Computed values

With r2SCAN, we obtain for Ge substituting for Ga (site 2 of 2) in Ga2AlB2As5 (space group R3m) (1 in 6) a substitution energy E_sub of 1.61 eV.
With PET-OMat-S (machine-learned potential), we obtain for arsenic on the nitrogen site (As(N)) (4-fold site) in Hf2N2O (space group #11) (substituted fraction x = 1/16) a substitution energy E_sub of 3.34 eV.
Calculations on a (100)-cut slab of TiHf2Mg3N6 (film thickness ~13 Å, plane indexed on the ordered lattice, Mn replacing the outermost Mg atoms) with PBEsol yield a near-Fermi-level density of states (DOS, window half-width ≈ 0.2 eV) of 0.267 states/eV per atom, a spin polarization near the Fermi level of -18.01 % and a largest on-site spin moment of 3.348 μB.
Calculations on InCu4Pd (space group #216) with HISS yield a near-Fermi-level density of states (DOS, window half-width ≈ 0.4 eV) of 0.234 states/eV per atom.
With r²SCAN+SOC, we obtain for the (111) face of NbRb2Cl6 (space group #225) (23.0 Å thick) a work function of 3.96 eV.
Calculations on a neutral In vacancy in BaAgInP2 (space group C2/m) (30-atom cell, from the pure elements) with r2SCAN yield a defect formation enthalpy ΔHf of 2.32 eV.
Calculations on Co2ErGe2 (space group #139) with HSE12s yield a near-Fermi-level density of states (DOS, window half-width ≈ 0.2 eV) of 0.217 states/eV per atom, a spin polarization near the Fermi level of 0.00 % and a largest on-site spin moment of 3.037 μB.
Calculations on Zn4Sn4Te5Se3 (space group #35) with vdW-DF3-opt2 (remark: doubtful: it includes the strain energy of another functional's geometry) yield a formation energy from the elements of -0.31 eV per atom.